- amorphous Si₂N₂O with NH₂, OH and NH surface densities of 1.7, 3.4 and 3.4 nm⁻², respectively, etch step (*NH)2(*O)Si(OH) + HCl(g) → (*NH)2SiCl(OH) + *OH (HCl breaking the Si-O back bond), site: Si, initial bonds: O 1.62 Å, O 1.66 Å, N 1.70 Å, N 1.73 Å, bond broken: 1.66 Å, cell area: 1.18 nm²: transition-state theory on r2SCAN+rVV10 (remark: this method missed its lab check on barriers; a higher saddle may lie on the way; a proton is already shared or passed in the adsorbed state; its edge-sharing tetrahedra may be unusually reactive; one patch of a glass that a learned potential made; one site of one small amorphous model; the saddle covers only a later part of the step; the surface is metastable, as it has a lower form) log10 of the rate constant of crossing the barrier in s⁻¹ (from the adsorbed state, 25 °C) -17.7, log10 of the rate constant of crossing the barrier in s⁻¹ (from the adsorbed state, 250 °C) -4.5, log10 of the rate constant of crossing the barrier in s⁻¹ (from the adsorbed state, 600 °C) 2.6
- amorphous Al₂O₃ with 7.2 F atoms/nm², O atom (bonded to C) of intact adsorbed CO2, adsorption density 0.90 nm⁻²: r2SCAN ΔSCF on r2SCAN+rVV10 geometries (remark: not checked against measurements; one small patch, and a learned potential made the glass; the surface is metastable, as it has a lower form) initial-state part of the O 1s shift (relative to O bonded to C in gaseous CO2) 2.00 eV
- non-crystalline In-Ga oxide of metal composition In:Ga = 1:5, O atom (neighbours Ga at 1.88 Å (which has 5 O), Ga at 1.92 Å (5 O), Ga at 1.92 Å (5 O)), defect-free quenched configuration #7, spectral broadening 1 eV, measured ZnO peak used as the energy calibration standard: r2SCAN with a full core hole (remark: not checked against measurements; a learned potential made the glass) peak cross-section of the O K-edge absorption (1st of 3 peaks) 1.21 Mb, peak cross-section of the O K-edge absorption (2nd of 3 peaks) 1.09 Mb, peak cross-section of the O K-edge absorption (3rd of 3 peaks) 0.53 Mb
- In-Ga-Zn oxide (amorphous, 2:1:3 metal atomic ratio), Zn atom (neighbours O at 1.95 and 2.05 Å; nearest metal Zn at 2.89 Å; 1.87 Å from the defect) with the most spin in its sphere at an O vacancy holding one H (charge 0; as H on metal; the missing O was bonded to 1 In and 2 Zn; nearest metals Zn at 1.9 Å, In at 2.2 Å, Zn at 2.2 Å, In at 2.8 Å and Zn at 3.1 Å): HSE06 on r2SCAN geometries (remark: not checked against measurements; a learned potential made the glass; it may ionize in a larger cell; the isotropic part lacks core polarization; this form is never the stable one in HSE06) isotropic ⁶⁷Zn hyperfine coupling 787 MHz, principal ⁶⁷Zn hyperfine value (smallest in size) 777 MHz, principal ⁶⁷Zn hyperfine value (middle in size) 778 MHz, principal ⁶⁷Zn hyperfine value (largest in size) 805 MHz
- the reaction CH3NH* → CH3N* + H* on Al/Cu-terminated θ-CuAl2(101): rev-vdW-DF2 (remark: not checked against measurements) reaction energy (each species adsorbed separately) 0.04 eV
- the gas-phase ligand exchange SiH2I2 + SnCl4 → SiHClI2 + SnHCl3: CCSD(T)//ωB97X-D3(BJ) (remark: not checked against measurements; its basis overbinds saddles with such heavy atoms, so the barrier is probably too low) activation enthalpy at 298 K (from separated reactants, singlet path) 123.5 kJ/mol
- In-Ga-Zn oxide (amorphous, 2:3:1 metal atomic ratio), O vacancy with one H 2.3 Å away (charge 0; as H on metal; the missing O was bonded to 2 Ga and 1 Zn; the metals nearest to the vacant site are Ga at 1.6 Å, Zn at 2.6 Å, Ga at 2.9 Å, Zn at 3.4 Å and Ga at 3.4 Å): DFT-HSE06 (remark: not checked against measurements; a learned potential made the glass) energy relative to the mean of the two neighbouring charge states (positive if this form is never stable) 0.67 eV
- MgZn₇Se₈ (F4̄3m, No. 216), Ti_{Zn} center, ordered alloy, Wyckoff position 4b, coordinated by 4 Se at an average distance of 2.47 Å: r2SCAN with HSE06 band edges (remark: such peaks were too low in GaN; this method missed its lab check on levels) emission peak if radiative (hole capture at charge 0) 1.19 eV
- elementary step SiCl₄* → SiCl₃* + Cl* on RuSi(110) (CsCl structure, Ru/Si termination) precovered with 12.3 F nm⁻², slab area 0.97 × 10⁻¹⁴ cm² per cell: r2SCAN+rVV10//rev-vdW-DF2 (remark: the same calculation in rev-vdW-DF2 missed its lab check on clean surfaces' barriers; the layer has a lower arrangement that the search missed; the surface itself rearranges; counts from the reactant's rearranged layer; the top may be too high, as its layer is in a higher form than the reactant's; may include a further rebuilding of the surface; only an estimate, as no saddle converged; DFT didn't follow the whole path; the clean surface's value is doubtful; it binds differently on the clean surface) energy of the transition state less that on the clean surface, both relative to the gas 2.41 eV
- isolated zinc atom adsorbed on pristine monoclinic HfO₂(1̄11): transition-state theory on rev-vdW-DF2 with r2SCAN+rVV10's prefactor (remark: the same calculation in r2SCAN+rVV10 missed its lab check on barriers; the search for paths was incomplete) rate per path of hopping in the easiest direction (25 °C) 7e+11 s⁻¹
- hydroxylated α-cristobalite SiO₂(101) (single silanols, 4.9 OH/nm²), reaction O-AlMeCl* + H → O-AlCl(CH2)* + H2 (hydrogen abstraction by a radical; following O-H* + AlMe2Cl → O-AlMeCl* + CH4; the grafted Al is bonded to one O and one OH of the surface), simulation box cross-sectional area: 1.63 nm2: r2SCAN+rVV10 (remark: no other adsorption site was searched) zero-point correction to the adsorption energy before reaction 0.04 eV
- a-GeSe, reaction Ge-Se + HF → Ge-F + H-Se of one molecule with one Ge-Se bond, transition structure for scission of a representative 2.4 Å bond in a 98° Ge–Se–Ge bridge, target Ge bound to 4 Se, departing Se to 2 Ge: r2SCAN+rVV10 (remark: a learned potential made the glass; the highest of 2 saddles) imaginary wavenumber with the rest of the glass held still 594 cm-1, distance from the attacked Ge to the leaving Se 2.58 Å, distance from the attacked Ge to the molecule's F 2.13 Å, distance from the molecule's F to the transferred H 1.45 Å, distance from the leaving Se to the transferred H 1.56 Å
- zirconium-doped GeO₂ in the rutile (P42/mnm) structure (Zr on 4.17% of Ge sites, 1.5×10²¹ Zr atoms per cm³), neutral dopants in a periodic supercell, undoped r2SCAN lattice parameters, without SOC: HSE06 on r2SCAN geometries (remark: not checked against measurements) number of free carriers per dopant in the host's bands 0.00, calculated band gap of the undoped host 3.720 eV, calculated gap between the doped cell's filled and empty bands (at the sampled k-points) 3.956 eV
- O vacancy with added H near the interface of SiO₂ on the polar faces of 4H-SiC, depth 0.7 Å in a-SiO₂ from interface 2, on C-face 4H-SiC (0001̄): HISS (remark: one site in one model; shallow levels aren't counted) stable charge with the Fermi level at the VBM of 4H-SiC 1 e, stable charge with the Fermi level at the CBM of 4H-SiC -1 e
- gallium phosphide (GaP) (F4̄3m, No. 216), nickel on the gallium sublattice at the P-core 30° Shockley partial dislocation, Burgers vector 1/6⟨112⟩, line along ⟨110⟩, glide plane (111), core structure: glide set, with its core atoms paired along the line, one defect per 15.4 Å of line: HSE06 on r2SCAN geometries (remark: the same calculation in r2SCAN missed its lab check in Si; includes the potential of a charged line, which depends on the cell) binding energy to the dislocation (positive if they attract, charge -2) 1.05 eV
- dititanium nitride (Ti₂N) (P4₂/mnm, No. 136), vacancy-mediated migration of Cd, Ti sublattice, paired with V_Ti, rich limits at the elemental references or the onset of spontaneous vacancy formation, other compounds not considered: DFT-r2SCAN (remark: this method missed its lab check; diffusion in real samples may be far faster) activation energy of diffusion with equilibrium vacancies (Ti-rich) 5.20 eV, activation energy of diffusion with equilibrium vacancies (N-rich) 3.00 eV
- Si monovacancy near the SiO₂/Si(001) interface (model 2), 2.7 angstroms inside the silicon from interface 1: DFT-r2SCAN (remark: one site in one model; shallow levels aren't counted; includes a wider rearrangement of the stack) stable charge with the Fermi level at the VBM of Si 0.00 e, stable charge with the Fermi level at the CBM of Si -1 e
- the aqueous oxidation of the Si-C bond of Si(OH)F2-CH2SiH3 (a cluster model of SiC or SiCO) by H2O2, 3 further explicit waters, etchant at 1 mol/L, multistep oxidation: ωB97M-V/C-PCM//B3LYP-D4 (remark: this method missed its lab check; the change with temperature is unreliable; probably too high, as this functional overestimates saddles with a long O-O bond) log10 of the Eyring rate per bond in s⁻¹ (80 °C, 1 mol/L of etchant) -8.5
- third transition state in the aqueous cleavage of the Si-O bond of Si(C6H5)(OH)2-OSiH3 (a cluster model of a low-k film or a silane's monolayer) by water (helped by H3PO4), 3 further explicit waters, etchant at 1 mol/L, associative path; at this point: Si-O breaks and H transfer: B3LYP-D4/C-PCM Si-O distance (bond to the leaving group) 1.949 Å, magnitude of the imaginary frequency 642 cm-1
- hydroxylated wurtzite ZnO(0001), with 5.6 bridging OH per nm², surface O atom (bonded to 2 H and Zn; donating an H bond to F, donating an H bond to O; 0.5 Å above the adsorbate-free surface's top heavy atom) beside intact adsorbed MoF6, coverage 0.92 per nm²: r2SCAN ΔSCF on r2SCAN+rVV10 geometries (remark: its lab check passed, but had no case like this; the slab has an unscreened polarization field; partly dissociated, with a bond stretched by over 18%; the slab's own field lowers the top's lines by roughly 0.2 eV against the substrate's; a bond of the surface opens) core-level O 1s binding energy (from the vacuum level of the adsorbate-free surface, calibrated to one measured line) 536.07 eV, core-level O 1s binding-energy shift (relative to the substrate's own line) 2.79 eV, initial-state part of the O 1s shift (relative to the substrate's own line) 0.91 eV
- 2H-aluminum nitride, Zr_{Al}-Ti_{Al} associate, charge -1, spin 1/2, about Cs symmetry, nucleus: Al with 4 N at 1.84 to 1.90 Å, 3.27 Å from the atom with the most spin, mean of 2 alike: DFT-HSE06 (remark: the ground state is unsure) quadrupole coupling eQVzz/h of ²⁷Al -2.85 MHz, field-gradient asymmetry η 0.77, net spin on the atom (in its Voronoi cell) 0.006 electrons, net s spin on the atom (in its PAW sphere) 0.002 electrons, net p spin on the atom (in its PAW sphere) 0.002 electrons, net d spin on the atom (in its PAW sphere) 0.001 electrons
- hydroxylated β-Ga2O3(010), with 5.8 terminal OH and 5.8 bridging OH per nm², surface O atom (bonded to 2 Ga, and to Al of the adsorbate; 1.8 Å below the adsorbate-free surface's top heavy atom) beside the adsorbed product of the step O-H* + AlMe2(OiPr) → O-AlMe(OiPr)* + CH4, coverage 0.73 per nm²: r2SCAN on r2SCAN+rVV10 geometries (remark: the product may have lower forms) Bader charge of O (ground state) -1.40 e, Bader charge of O (with the core hole, counting its charge) -0.82 e
- wurtzite Al₀.₇₅Sc₀.₂₅N co-doped with Mg (8.33% of cation sites) and Si (8.33% of cation sites), unstressed, one Al₂₈Sc₁₂Si₄Mg₄N₄₈ SQS, uniform polarity inversion across the flat-layer hexagonal state: HSE06 on r2SCAN+rVV10 geometries calculated band gap (at the transition state) 3.11 eV
- (111) SrF₂ surface, reaction Sr(CH3COO)* + F* + CH3COOH(g) → Sr(CH3COO)2* + HF(g) at a top Sr atom (originally bonded to 7 F), periodic surface cell, 1.29 nm² in area: rev-vdW-DF2//r2SCAN+rVV10 (remark: not checked against measurements) reaction energy of the ligand's uptake 0.14 eV
- InGaAs₂, Ga primary knock-on atom (PKA), CuAu-ordered zinc blende, PKA bonded to 4 As, 144-atom supercell, 0 K, recoil ≈3° off [1̄1̄1̄], 68° from the nearest bond direction, impact parameter 2.2 Å to the In atom 3.5 Å ahead, single trajectory at E_PKA = 7.57 eV: r2SCAN molecular dynamics distance of the struck atom from its site (at 5.19 fs) 0.24 Å, distance of the struck atom from its site (at 7.67 fs) 0.35 Å, distance of the struck atom from its site (at 12.74 fs) 0.57 Å, distance of the struck atom from its site (at 17.97 fs) 0.80 Å, distance of the struck atom from its site (at 26.13 fs) 1.13 Å, distance of the struck atom from its site (at 40.87 fs) 1.69 Å
- In-Ga-Zn oxide (amorphous, 1:2:1 metal atomic ratio), Zn atom (bonded to 4 O; 2.10 Å from the defect) at an O vacancy with one H 3.3 Å away (charge -1; as H on metal; the missing O was bonded to 2 Ga and 1 Zn; the metals nearest to the vacant site are In at 1.5 Å, Ga at 1.8 Å, Zn at 2.1 Å, In at 3.2 Å and Ga at 3.3 Å): DFT-r2SCAN (remark: not checked against measurements; a learned potential made the glass; metals trap two of the electrons, and in HSE06 such forms are almost never as stable as charge +1; without the cell's charged background, about 0.2 eV higher per unit of positive charge; with the core hole its sign may differ) initial-state Zn 1s binding-energy shift (relative to its element's mean in the defect-free film) 0.11 eV, initial-state Zn 1s binding-energy shift (relative to the same atom without the defect) 0.15 eV
- hexagonal gallium nitride, Fᵢ-Sc_{Ga} associate, spin-polarized, total moment 0 μB at charge state +1 and 1 μB at charge state 0: DFT-r2SCAN (remark: the same atoms are lower as another defect; one charge is never the lowest (negative U); one vibration describes it poorly; one charge would lose its carrier to a band; from an extrapolated curve; such barriers missed their lab check, and real ones can be far lower) classical capture barrier from the configuration-coordinate curves (electron capture at charge +1) 0.10 eV
- silicon at the coincidence-lattice interface between the (111) face of Rh and the (0001) face of Ti, A = 1.00 nm² per solute, coincidence lattice of 16:13 surface meshes, azimuthal rotation 13.9°, Ti strained by 1.6% and 1.6%: DFT-r2SCAN (remark: not checked against measurements; an idealized interface, with no sites tried inside the Ti; a lower structure may exist) segregation energy from a substitutional site in bulk Rh (negative if bound) (most stable site) 0.06 eV
- molybdenum phosphide (MoP) (P6̄m2, No. 187), vacancy-mediated migration of Mn, substitutional on the Mo site, paired with V_Mo: optB86b-vdW on r2SCAN geometries (remark: not checked against measurements; activation energies built on it missed their lab check) migration barrier (within the (001) plane) 3.72 eV, upper bound on the migration barrier (in all three dimensions) 5.22 eV, top of the highest hop in which the guest moves (above the lowest guest-vacancy pair) 1.80 eV
- amorphous ZnSnO3, reaction Zn-O + HF → Zn-F + H-O of one molecule with one Zn-O bond, at one 1.93 Å bond picked as typical, with the attacked Zn bonded to 4 O, and the leaving O to 3 Zn and 1 Sn at angles of 110°, 119° and 126° to the bond, in the product: r2SCAN+rVV10 (remark: a learned potential made the glass; other bonds change too; the molecule falls apart with no barrier; the attacked bond doesn't fully break) Bader charge of the attacked Zn 1.38 e, Bader charge of the leaving O -1.28 e, Bader charge of the molecule's F -0.78 e, Bader charge of the transferred H 0.61 e
- aqueous reaction HF + C6H8O3Si (SMILES O[Si](O)(O)c1ccccc1) → SiF(OH)3 + C6H6 (SMILES c1ccccc1), un-ionized molecules at 1 M in pure water, without explicit solvation: PBE0-D3(BJ)/SMD//B3LYP-D4 (remark: checked against only a few measurements; the continuum hydrates HF too weakly) Gibbs energy of reaction at 25 °C -136.5 kJ/mol
- HfB2 (P6/mmm), dissolved Na, rich limits set by the pure elements or spontaneous vacancies, ignoring other compounds: PBEsol on r2SCAN geometries (remark: the same calculation in r2SCAN missed its lab check; may not be converged with the cell's size; this route is in doubt) equilibrium activation energy of diffusion by Hf vacancies, from its most stable site (Hf-rich) 11.21 eV, equilibrium activation energy of diffusion by Hf vacancies, from its most stable site (B-rich) 7.97 eV